When CrSiS3 [R-3] is calculated with r2SCAN+rVV10, the average QTAIM atomic volume of Cr is 9.9 Å3, the average QTAIM atomic volume of Si is 6.7 Å3 and the average QTAIM atomic volume of S is 25.5 Å3.